## YInSn (space group P3m1)
r2SCAN results
ΔE_f: -0.50 eV/atom

## K₂Co₃(SO₄)₃(OH)₂·2H₂O (space group Cmc2₁)
r2SCAN+U results
valence-band effective DOS at 300 K: 9.2e+20 per cm³
energy separation to the next valence band of the same spin: 0.00 eV
splitting between the highest spin-up and highest spin-down valence states: 0.02 eV

## KTl₃In₂Br₆ (space group C2/m)
r2SCAN+rVV10 results
mean K Bader volume: 21.6 Å^3
mean Tl Bader volume: 33.0 Å^3
mean In Bader volume: 31.7 Å^3
mean Br Bader volume: 40.4 Å^3

## Ni₂FePaO₆ (space group R3)
r2SCAN+U results
NN Fe–O separation: 1.99 Å
NN Ni–O separation: 2.02 Å
NN Pa–O separation: 2.15 Å